Simulation summary

r2SCAN + SOC gives Cd2 Cl6 Pb1 (P3̄1m) a SOC-induced valence-band spin splitting of 0.00 meV, a spin-splitting coefficient αVB of 0.00 eV Å, a conduction-electron spin splitting of 0.00 meV and a k-linear conduction-band spin-splitting coefficient of 0.00 eV Å.